{"formula": "(0 0 1)-oriented orthorhombic SrCaPdO₃ surface", "sg": "Imm2, #44", "xc": "r2SCAN+rVV10", "surface energy [J/m2]": 1.0}
{"formula": "(0 1 0)-oriented orthorhombic LaPtH surface", "sg": "Cmcm, #63", "xc": "r2SCAN+rVV10", "surface energy [J/m2]": 1.1}
{"formula": "(101̄0)-oriented hexagonal Zr₅Ga₄ surface", "sg": "P6₃/mcm, #193", "xc": "r²SCAN", "surface energy [J/m2]": 1.6}
{"formula": "(0 0 1)-oriented monoclinic PdPtCu surface", "sg": "C2/m, #12", "xc": "r²SCAN", "surface energy [J/m2]": 1.6}
{"formula": "(0001)-oriented trigonal Gd₂ScC₂I surface", "sg": "P3̄m1, #164", "xc": "r²SCAN", "surface energy [J/m2]": 0.1}
{"formula": "CaLaTa2N4", "sg": "P2/m", "case": "(10-1) surface", "xc": "GGA-PBE", "surface energy [J/m2]": 0.9}
{"formula": "(1 1 2̄)-oriented double perovskite neodymium magnesium titanate surface", "xc": "r²SCAN", "surface energy [J/m2]": 1.3}
{"formula": "(4 0 1)-oriented monoclinic AcPt₂Si₂ surface", "sg": "C2/m, #12", "xc": "r²SCAN", "surface energy [J/m2]": 1.2}